First-principles data

CuSe (P4/nmm), neutral Se interstitial, 32-atom cell, Se-rich by optB88-vdW (remark: doubtful: it includes the strain energy of another functional's geometry) => ΔE_f 1.74 eV
Ta5Si3 (Fmmm), neutral Ta vacancy (11-fold site), 32-atom cell, Si-rich by PET-MAD-S 1.6 (machine-learned potential) => ΔE_f 2.15 eV
HfZrC2 (P4/mmm), neutral C vacancy (next to 2 Hf and 4 Zr), 32-atom cell, from the pure elements by PBE => ΔE_f 1.18 eV
SiGe (Cm, No. 8), neutral antisite silicon on the germanium sublattice (Si_Ge) (site 3 of 5), 30-site supercell, μ_Si at the Si-rich limit by MACE-MPA-0 (machine-learned potential) => ΔE_f 0.04 eV
Zn2Cd3S4Te (I-4m2, No. 119), neutral cadmium vacancy (V_Cd) (next to 4 S), 30 atoms per supercell, pure elements as reference by PBE (remark: doubtful: it includes the strain energy of another functional's geometry) => ΔE_f 3.15 eV
WMoN2 (P63/mmc, No. 194), neutral molybdenum vacancy (V_Mo), 32 atoms per supercell, pure elements as reference by PBE (remark: doubtful: it includes the strain energy of another functional's geometry) => ΔE_f -0.82 eV
Ga2TeSe (P3m1, No. 156), neutral selenium vacancy (V_Se) (site 2 of 2), 32 atoms per supercell, pure elements as reference by PET-OMat-S (machine-learned potential) (remark: doubtful: it includes the strain energy of another functional's geometry) => ΔE_f 2.70 eV
TaMoS4 (P-6m2, No. 187), neutral antisite tantalum on the molybdenum sublattice (Ta_Mo), 24 atoms per supercell, pure elements as reference by PET-OMat-S (machine-learned potential) (remark: doubtful: it includes the strain energy of another functional's geometry) => ΔE_f -0.57 eV
beta-Sn3N4, neutral nitrogen vacancy (V_N) (site 1 of 2), 28-site supercell, μ_Sn at the Sn-rich limit by PBEsol => ΔE_f 1.51 eV
CaHg (Cmmm, No. 65), neutral antisite calcium on the mercury sublattice (Ca_Hg), +1% biaxial (110) strain, 32-atom supercell, Hg-rich conditions by r²SCAN (remark: doubtful) => ΔE_f 2.71 eV
BaSrTi2O6 (R3m, No. 160), neutral titanium vacancy (V_Ti) (site 2 of 2), 30 atoms per supercell, pure elements as reference by PET-OMat-S (machine-learned potential) => ΔE_f 13.63 eV
SnGeSi2O8 (Cmm2, No. 35), neutral oxygen vacancy (V_O) (next to 1 Ge and 2 Si), 24 atoms per supercell, pure elements as reference by RPBE+D3 (remark: doubtful: it includes the strain energy of another functional's geometry) => ΔE_f 4.28 eV
LiAlH4 (Cmm2, No. 35), neutral hydrogen vacancy (V_H) (site 1 of 2), biaxially strained by +0.75% in the (110) plane, supercell of 48 atoms, pure-element chemical potentials by PBE (remark: doubtful: it includes the strain energy of another functional's geometry) => ΔE_f 1.07 eV
MoTaTe4 (P-6m2), neutral Te interstitial, 24-atom cell, from the pure elements by rev-vdW-DF2 => ΔE_f 2.86 eV
SnGeSi4N8 (Pm), neutral Si vacancy (site 1 of 4), 28-atom cell, from the pure elements by PBEsol (remark: doubtful: it includes the strain energy of another functional's geometry) => ΔE_f 11.43 eV
TaNbP4 (Cm, No. 8), neutral nitrogen interstitial defect (N_i), 36 atoms per supercell, pure elements as reference by SevenNet-0 (machine-learned potential) => ΔE_f 1.42 eV